DFT results

formula & space group & expt. & functional & total (electronic + ionic) dielectric constant \\
\hline
As$_{2}$O$_{8}$Zn$_{3}$ & P2$_{1}$/c & - & r²SCAN & 10 \\
Ba$_{3}$O$_{6}$RhY & R$\bar{3}$c & - & r²SCAN & 15 \\
AgO$_{6}$TlV$_{2}$ & C2/c & - & r²SCAN & 11 \\
Cu$_{2}$MgS$_{2}$Se$_{2}$Si & C2 & - & r²SCAN & 9 \\
Ca$_{2}$F$_{2}$O$_{2}$ & C2/m & - & r²SCAN & 8 \\
CaV2O6 & C2/m & static permittivity 10.2 (monoclinic, ceramic, microwave frequency, 95.5% dense) & r²SCAN & 11 \\
Cr$_{4}$GaNiS$_{8}$ & F$\bar{4}$3m & - & r²SCAN and PBEsol+U & 13 \\
BaCa2O3 & P-3m1 & - & r²SCAN & 23 \\
TlCuHfS3 & Cmcm & - & r²SCAN & 36 \\
Ba$_{2}$OSe & P4/nmm & - & r²SCAN and r²SCAN+rVV10 & 18 \\
ordered Mg$_{0.5}$Zn$_{0.5}$F$_{2}$ & Pnc2 & - & r²SCAN & 7 \\
Ba$_{2}$InTe$_{5}$Y & Cmc2$_{1}$ & - & r²SCAN and r²SCAN+rVV10 & 14 \\
BaIn$_{2}$S$_{2}$Se$_{2}$ & Cccm & - & r²SCAN and r²SCAN+rVV10 & 9 \\
ordered Cd$_{0.5}$Zn$_{0.5}$S & Pmn2$_{1}$ & - & r²SCAN & 9 \\
SrCa3S4 & Cmmm & - & r²SCAN & 11 \\
ZrSe3 & Cmcm & - & r²SCAN and r²SCAN+rVV10 & 12 \\